Formula, Symmetry, System, Functional, Remark, Result
α-Al2O3, R-3c, "Si on Al's site next to Si on Al's site, charge -1, spin 1/2, about C3 symmetry, nucleus: Al with 6 O at 1.84 to 2.01 Å, 4.37 Å from the atom with the most spin, mean of 3 alike", r2SCAN on HSE06 geometries, this charge is never the stable one; the isotropic part lacks core polarization, isotropic ²⁷Al hyperfine coupling a 8.76 MHz; axial ²⁷Al hyperfine coupling b (A∥ = a + 2b) 0.67 MHz
Sb on Ru's site in amorphous Ru50Ti50, -, mean over sites, RPBE on r2SCAN geometries, not checked against measurements; a learned potential made the glass; sites were chosen for an easy hop of the host's atom, binding energy to a neighbouring Ru vacancy (positive if they attract) 0.36 eV
In3AlAs4, P-43m, "scandium incorporated on the indium sublattice, chemically ordered alloy", DD-RSH-CAM, -, only stable charge 0.00 e
interstitial H near the interface of SiO2 on relaxed Si0.25Ge0.75(001), -, "d = 1.5 Å from interface 2 into a-SiO2, bonding: 1 O (q = +1), 1 Si (q = -1)", HSE06, "one site in one model; the H stays a proton, with its electrons on the stack's own atoms; its depth differs with its charge; this method missed its lab check", effective correlation energy U (charge 0) 0.27 eV
Ga3AlP4, P-43m, "interstitial Na, an ordered alloy", r2SCAN with HSE06 band edges + a hydrogenic model with r2SCAN's band mass, a lower state may be missing, transition level above valence band (+1/0) 2.25 eV; transition level below conduction band (+1/0) 0.04 eV
β-Si3N4(0001) with respective NH2 and NH surface densities of 6.0 and 6.0 nm⁻², -, "reaction N-SiF3* + NH3 → N-SiF2(NH2)* + HF (co-reactant's ligand exchange; following N-H* + SiF4 → N-SiF3* + HF; the grafted Si is bonded to one NH of the surface), in-plane supercell area of 1.50 nm²", RPBE//r2SCAN+rVV10, not checked against measurements, "adsorption energy before reaction (negative if bound) 0.00 eV; reaction energy (from the separated reactants to the separated products) 0.91 eV; reaction energy (from the separated reactants to the adsorbed products, before desorption) 0.39 eV; desorption energy of the gaseous product 0.52 eV"
"aqueous H3PO4-mediated cleavage of Si-O in SiF3-OAl(OH)3⁻, a cluster mimicking Al silicate", -, "3 extra explicit H2O, [etchant] = 1 M, associative pathway", r2SCAN-D4/SMD//B3LYP-D4, "this method missed its lab check; the change with temperature is unreliable; the metal has fewer neighbors than in many solids, so may react far more easily than its film; the metal may hold too few waters; forms with a further bridge, which can be much lower, were left out", "log10 of the Eyring rate per bond in s⁻¹ (80 °C, 1 mol/L of etchant) 6.0; log10 of the Eyring rate per bond in s⁻¹ (160 °C, 1 mol/L of etchant) 6.4"
amorphous SiO2 surface with 1.4 free OH/nm², -, "etch step (*O)2Si(OH)2 + H2O(g) → (*O)Si(OH)3 + *OH (H2O breaking the Si-O back bond; once the site has reacted with 1 H2O), Si site with initial Si-O bond lengths of 1.61, 1.62, 1.63 and 1.63 Å, cleavage of the 1.63 Å bond, 1.45 nm² surface cell", r2SCAN+rVV10, "one patch of a glass that a learned potential made; one site of one small amorphous model; the surface is metastable, as it has a lower form; charges from the smooth valence density", total Bader charge of the atoms that came from the gas (at the transition state) -0.03 e; total Bader charge of the atoms that came from the gas (with the products adsorbed) -0.09 e
single Sn adatom on the bare W termination of WC(0001), -, -, rev-vdW-DF2, the same calculation in r2SCAN+rVV10 missed its lab check on barriers, hopping diffusion barrier in the easiest direction 0.260 eV
AlN, -, "boron incorporated on the aluminum sublattice adjacent to zirconium incorporated on the aluminum sublattice, charge +1, C1 symmetry, local vibrational mode: the 3rd highest of 3 found about its light atoms, mostly of atoms other than the defect's B, in a phonon gap", PBEsol at r2SCAN's lattice, "its lab check passed, but had no case like this; the structure may be metastable in r2SCAN; the defect has a further local mode, which wasn't calculated", harmonic wavenumber 584 cm-1
cleavage of the Ge–O bond by HF in water for the Ge(OH)3-OSiH3 cluster model of oxidized SiGe, -, "without additional explicit water molecules, etchant 1 mol L⁻¹, associative route", DLPNO-CCSD(T)/CBS//B3LYP-D4 plus ωB97M-V/SMD solvation, this method missed its lab check, "Gibbs energy barrier at 25 °C (largest rise from the reactants or any minimum reached first) 89.0 kJ/mol; log10 of the Eyring rate per bond in s⁻¹ (25 °C, 1 mol/L of etchant) -2.8"
"Si(100)-(2×1), with one F on each dimer atom", -, "Sn atom (bonded to 4 N) of intact adsorbed Sn(NMe2)4, coverage 0.85 per nm²", r2SCAN on r2SCAN+rVV10 geometries, "at best metastable, as a reacted form is lower", Bader charge of Sn (ground state) 2.06 e
a bilayer of PtSSe (Se-Pt-S from the bottom) on HfS2 in AbC AcB stacking, -, "sites lettered from the bottom, anions in capitals, strained to a common lattice", r2SCAN+rVV10, not checked against measurements, valence band maximum relative to the vacuum above (at 0.41 of the way from Γ to K) -6.670 eV; share of the valence band maximum on layer 1 from the bottom 1 %; share of the valence band maximum on layer 2 from the bottom 99 %; conduction band minimum relative to the vacuum above (at M) -5.874 eV; share of the conduction band minimum on layer 1 from the bottom 99 %; share of the conduction band minimum on layer 2 from the bottom 1 %
amorphous In-Ga-Zn-O (In:Ga:Zn = 2:3:1), -, "12 non-hydroxyl O atoms (those within 4 Å of the defect) at interstitial H (charge -1; as a hydroxyl; nearest metals Ga at 2.4 Å, Zn at 2.6 Å, In at 2.8 Å, Ga at 3.0 Å and Ga at 3.1 Å)", r2SCAN, "not checked against measurements; a learned potential made the glass; metals trap two of the electrons, and in HSE06 such forms are almost never as stable as charge +1; includes a lasting rearrangement of the glass; without the cell's charged background, about 0.2 eV higher per unit of positive charge", mean initial-state O 1s binding-energy shift (relative to the same atoms without the defect) -0.11 eV
rock salt ZnO with Hf on 4.17% of the cation sites and compensating vacancies on 4.17% of the cation sites, -, "stress-free, one quasi-random Zn44Hf2O48 cell", HSE06 on r2SCAN+rVV10 geometries, not checked against measurements, highest filled level relative to the wurtzite phase's (aligned at the anions) -0.22 eV; lowest empty level relative to the wurtzite phase's (aligned at the anions) 0.32 eV
Nb, Im-3m, "F–vacancy complex, exposed to F2 gas at 1 bar, equilibrium vacancy population, compound formation suppressed", PBEsol on rescaled r2SCAN geometries, "not checked against measurements; beyond the dilute limit, so only a formal value", log10 of the solubility in F atoms per host atom (100 °C) 5.3; log10 of the solubility in F atoms per host atom (400 °C) 1.5; log10 of the solubility in F atoms per host atom (800 °C) -0.1